Task: estimate the ωB97X-D3(BJ) result for an intermediate of the gas-phase ligand exchange RhCl3 + Al(CH3)3 → Rh(CH3)Cl2 + Al(CH3)2Cl (singlet, with both the old and the new bonds, off the path).
Answer: Rh–Al bond length (additional bond between the reactants) 2.34 Å, MBO(Rh–Al) for the additional bond between reactants 1 and 2 0.42, Rh–C bond length (additional bond between the reactants) 2.25 Å, MBO(Rh–C) for the additional bond between reactants 1 and 2 0.56 and Hirshfeld charge of the first reactant fragment -0.20 e